Computed values

| Formula | Symmetry | measured | Method | Result |
|---|---|---|---|---|
| bcc SF₆ | - | SF6 (phase not stated): density 2.51 g/cm³ (solid) | rev-vdW-DF2 | calculated density 2.41 g cm⁻³; energy relative to the most stable decomposition products 6 meV per atom |
| Mg₇NaK₃Rb₃H₈F₁₃ | Pmm2 | - | DFT-r2SCAN | calculated density 3.03 g cm⁻³; energy relative to the most stable decomposition products 30 meV per atom; cohesive energy (E_coh) 3.67 eV per atom |
| AlSr₂SiBO₇ | P2₁ | - | DFT-r2SCAN | calculated density 3.97 g cm⁻³; energy relative to the most stable decomposition products 8 meV per atom; cohesive energy (E_coh) 6.35 eV per atom |
| Cu₂ZrSc | Fm3̄m | - | DFT-r2SCAN | calculated density 6.38 g cm⁻³; energy relative to the most stable decomposition products 49 meV per atom; cohesive energy (E_coh) 4.54 eV per atom; density of states at the Fermi energy 1.02 per eV per atom |
| In₃AsS₃ | Cm | - | r2SCAN+rVV10 | calculated density 4.47 g cm⁻³; energy relative to the most stable decomposition products 73 meV per atom; cohesive energy (E_coh) 3.47 eV per atom |
| Bi₂SbAs | Fd3̄m | - | r2SCAN+rVV10 | calculated density 8.80 g cm⁻³; energy relative to the most stable decomposition products 68 meV per atom; cohesive energy (E_coh) 2.70 eV per atom; density of states at the Fermi energy 0.14 per eV per atom |
| CoFe₃Si₄ | P3 | - | DFT-r2SCAN | calculated density 6.51 g cm⁻³; energy relative to the most stable decomposition products -2 meV per atom; cohesive energy (E_coh) 5.01 eV per atom; density of states at the Fermi energy 0.20 per eV per atom |
| AgBiS2 | C2/c | AgBiS2 (matildite, P-3m1): density 6.9 g/cm³ (specific gravity of mineral) | DFT-r2SCAN | calculated density 6.98 g cm⁻³; energy relative to the most stable decomposition products 41 meV per atom; cohesive energy (E_coh) 3.04 eV per atom |